First-principles data

Bi2O2(TeO3) (Aem2) by r2SCAN+rVV10 with the gap of HSE06, with independent particles => optical constant k of the film at 248 nm 0.63, refractive index n of the film at 248 nm 2.99